Simulation summary

Q: What does r2SCAN meta-GGA give for HfPdAgGa (space group F-43m) (on the lattice of HfPdCuGa)?
A: The avg. NN distance rNN is 2.716 Å and the mean Ag-site bond distance (CN = 8) is 2.716 Å.

Q: What does r2SCAN meta-GGA give for ZrCu5P (space group No. 123) (constrained to the ZrIr5P lattice)?
A: The avg. NN distance rNN is 2.523 Å and the mean first-shell distance at the Cu site is 2.643 Å.

Task: estimate the r2SCAN meta-GGA result for Sc2GeS (space group R-3m) (on the lattice of Sc2SiS).
Answer: avg. NN distance rNN 2.682 Å and mean Ge-site bond distance (CN = 6) 2.682 Å

Task: estimate the DFT (PBEsol) result for BaCuGa (space group P4/nmm) (on the lattice of BaPdGa).
Answer: avg. NN distance rNN 2.794 Å and mean Cu-site bond distance (CN = 4) 2.540 Å

Task: estimate the DFT (PBEsol) result for Rh3Al (space group No. 221) (constrained to the Rh3Ga lattice).
Answer: avg. NN distance rNN 2.680 Å and mean Al-site bond distance (CN = 12) 2.680 Å

Task: estimate the r2SCAN meta-GGA result for V9Ti2Re (space group No. 65) (+3% equibiaxial strain in (010), other strain components zero).
Answer: avg. NN distance rNN 2.597 Å, minimum first-shell distance around V 2.508 Å and maximum first-shell V–neighbour separation r_max 3.293 Å

Q: What does r2SCAN meta-GGA give for AlB (space group R-3m) (on the lattice of MgB)?
A: The avg. NN distance rNN is 2.147 Å and the mean Al-site bond distance (CN = 6) is 2.518 Å.

Q: What does HSE06 hybrid DFT give for Mg2Cd3SeTe4 (space group No. 160) (+2.4% equibiaxial strain in (10-10), other strain components zero)?
A: The avg. NN distance rNN is 2.788 Å, the minimum first-shell distance around Cd is 2.765 Å and the maximum first-shell Cd–neighbour separation r_max is 2.887 Å.

Q: What does r2SCAN meta-GGA give for Au3InSnBi (space group No. 146) ([11-20]–[1-100] shear strain: +3.6%)?
A: The avg. NN distance rNN is 2.862 Å, the minimum first-shell distance around In is 2.861 Å and the maximum first-shell In–neighbour separation r_max is 3.174 Å.

Q: What does r2SCAN meta-GGA give for PdPtBr6 (space group R-3) (on the lattice of NiPtBr6)?
A: The avg. NN distance rNN is 2.523 Å and the mean Pd-site bond distance (CN = 6) is 2.582 Å.

Task: estimate the r2SCAN meta-GGA result for PbSiGe2 (space group No. 12) (uniaxial [010] strain of +3%, laterally clamped).
Answer: avg. NN distance rNN 2.499 Å, minimum first-shell distance around Si 2.405 Å and maximum first-shell Si–neighbour separation r_max 2.705 Å

Task: estimate the r2SCAN meta-GGA result for AgHg2ScSe3S (space group Cm) (on the lattice of AgHg2GaSe3S).
Answer: avg. NN distance rNN 2.514 Å and mean Sc-site bond distance (CN = 4) 2.524 Å